Calculated properties

compound	space group	system	method	remark	defect formation enthalpy ΔHf [eV]
Ti2Pt2GeSi	R3m	V_Ge⁰, 24 atoms per supercell, pure elements as reference	SevenNet-0 (machine-learned potential)	-	2.1
GeSi2N4	Imma	N_i⁰, 28 atoms per supercell, pure elements as reference	GGA-PBE	-	5.1
rutile titanium(IV) oxide	-	V_Ti⁰, O-rich limit, 24-atom supercell	GGA-PBEsol	doubtful: it includes the strain energy of another functional's geometry	5.1
zirconium disilicide (ZrSi2)	Fddd	N_i⁰, Si-rich limit, 36-atom supercell	DFT-LDA	doubtful: it includes the strain energy of another functional's geometry	-0.8
Ge13Si	R3m	V_Ge⁰ (site 10 of 13), Ge-rich limit, 42-atom supercell	DFT-LDA	doubtful: it includes the strain energy of another functional's geometry	2.5
SnSiGe2	R3m	neutral Si-on-Ge antisite (next to 3 Si and 1 Sn), 28-atom cell, from the pure elements	GGA-PBE	doubtful: it includes the strain energy of another functional's geometry	0.1
YScAlN3	P1	V_N⁰ (next to 3 Al, 2 Sc and 1 Y), 24 atoms per supercell, pure elements as reference	DFT-LDA	doubtful: it includes the strain energy of another functional's geometry	4.1
Al2Cu	C2/m	C_i⁰, Al-rich limit, 36-atom supercell	revPBE+D3(BJ)	doubtful: it includes the strain energy of another functional's geometry	1.2
Ba2TiTaO6	P4/mmm	V_Ba⁰, 30 atoms per supercell, pure elements as reference	BLYP	doubtful: it includes the strain energy of another functional's geometry	2.7
Ti4HgPbC2	P-6m2	Hg_Pb⁰, 32 atoms per supercell, pure elements as reference	GGA-PBE	doubtful: it includes the strain energy of another functional's geometry	-0.5
rutile iridium(IV) oxide	-	V_Ir⁰, O-rich limit, 24-atom supercell	r²SCAN	doubtful: it includes the strain energy of another functional's geometry	1.1
AlGaP2	P-4m2	Ga_Al⁰, 32 atoms per supercell, pure elements as reference	r²SCAN	doubtful: it includes the strain energy of another functional's geometry	0.5